Computed values

a-SiO$_{2}$ with a surface OH coverage of 4.1 per nm², reaction O-H* + AlMe2(OiPr) → O-AlMe(OiPr)* + CH4 (AlMe2(OiPr) = isopropoxodimethylaluminium) at a full inhibitor layer of acetic acid (bound by AcOH + OH* → C2H3O2* + H2O; 3.4 per nm²), less one molecule per cell,, 1.45 nm² cell, gas at 10 Pa
functional: transition-state theory on rev-vdW-DF2//r2SCAN+rVV10
remark: not checked against measurements; one patch of a glass that a learned potential made; the slab has a lower form; with estimated vibrations
log10 of the net rate per site in s⁻¹, ignoring competing reactions (150 °C): 1.7
log10 of the net rate per site in s⁻¹, ignoring competing reactions (250 °C): 0.9
log10 of the net rate per site in s⁻¹, ignoring competing reactions (350 °C): 0.4